Computed values

one-shot HSE06 on r2SCAN+rVV10 orbitals and geometries run on a free-standing (001) film of 6 cation layers cut from antipolar orthorhombic (Pbca) Hf0.5Zr0.5O2, indexed on a 10.0 × 5.2 × 5.1 Å cell, Hf and Zr in alternate planes, with 5 H2O taken up on each face per 53 Å² cell (remark: not checked against measurements; some molecules are loosely bound and turn easily; sensitive to the arrangement of H) finished: change in ionization potential relative to the bare film (from the bulk VBM, averaged over both surfaces) = -0.78 eV
one-shot HSE06 on r2SCAN+rVV10 orbitals and geometries run on slab model of the monoclinic ZrO2 (-101) surface (P21/c, free-standing, 8 cation layers), 1 NH3 adsorbed on each surface per 35 Å² cell (remark: not checked against measurements; sensitive to the arrangement of H) finished: change in ionization potential relative to the bare film (from the bulk VBM, averaged over both surfaces) = -1.06 eV